Calculated properties

## bixbyite In2O3 [Ia-3], Al on In's site next to Mo on In's site, charge +1, spin 1, on the In site with 6 O at a mean 2.18 Å and the In site with 6 O at a mean 2.19 Å, about C1 symmetry, nucleus: In with 6 O at 2.13 to 2.28 Å, 3.31 Å from the atom with the most spin
PBEsol on HSE06 geometries results
remark: not a gapped ground state in this method
e²Qq/h of ¹¹⁵In: -123 MHz
local spin population from Voronoi analysis: 0.009 electrons